isolated cobalt atom adsorbed on pristine monoclinic HfO₂(1̄11), unreacted with the surface / HSE06+D3(BJ)//r2SCAN+rVV10 (remark: the same calculation in r2SCAN+rVV10 missed its lab check; rests on an intact structure that is metastable against reacting with the surface) / adsorption energy relative to the isolated gas-phase atom (positive = exothermic) 1.53 eV
the gas-phase ion-pair formation e⁻ + SO(OH) → SO⁺ + OH⁻ + e⁻ / ωB97M-V//ωB97X-D3(BJ) (remark: not checked against measurements) / thermodynamic threshold (T = 0 K) 11.51 eV